Simulation summary

Q: What does r²SCAN give for monoclinic NaTl₂InBr₄ (space group P2/m, no. 10)?
A: The theoretical E_g^dir is 1.817 eV.

Task: estimate the GGA-PBEsol result for trigonal GeHf₂C₃ (space group P3m1, no. 156).
Answer: theoretical E_g^dir 0.640 eV

Q: What does PBEsol0 give for orthorhombic Pb₄S₃Te (space group Amm2, no. 38)?
A: The theoretical E_g^dir is 1.546 eV.

Task: estimate the MGGAC result for monoclinic Rb₂LaBiS₄ (space group P2/m, no. 10) (at 4 GPa).
Answer: theoretical E_g^dir 2.987 eV

Q: What does HSE06+D3(BJ) give for C2CdN2S2 (space group P21/c)?
A: The theoretical E_g^dir is 4.211 eV.

In experiments on LuVO4 (I41/amd) at ambient pressure, the band gap is 3.8 eV (single crystal).
Task: estimate the HSE result for scheelite-type LuVO₄ (at 5 GPa).
Answer: theoretical E_g^dir 4.349 eV

Q: What does HSE give for triclinic CdAgGaSe₂S (space group P1, no. 1)?
A: The theoretical E_g^dir is 1.119 eV.

Task: estimate the r2SCAN0 result for Zr4Pt3NiGe4 (space group R3m) (on the lattice of Ti4Pt3NiGe4).
Answer: theoretical E_g^dir 2.644 eV